We ran HSE06 hybrid DFT on Zn4MnSe5 (Cm) and found that its computed least direct gap is 2.53 eV.